formula	symmetry	case	theory	remark	rigid ΔW$_{sep}$ per Rh atom (doped minus pure crystal) [eV]	peak tensile stress in unrelaxed cleavage [GPa]	relative change in peak traction with respect to the pure crystal [%]
molybdenum	Im$\bar{3}$m, no. 229	decohesion at a (100) layer of rhodium atoms substituting for molybdenum, 2.52 Rh per nm² or 1 per 4 primitive cells of the plane, neutral cell, cut between atomic planes 1.58 Å apart	DFT (r2SCAN)	not checked against measurements; r2SCAN probably overstates the clean faces' magnetism	-1.92	38.6	-10.1